compound; functional; minimum Ni distance at the step's foot [Å]; Bader partial charge at the base of the step [e]; absolute value of the Hirshfeld magnetic moment at the step's foot [μB]
stepped Ni(100) surface with a single Cr adatom at a close-packed step; RPBE; 2.49; 0.61; 3.87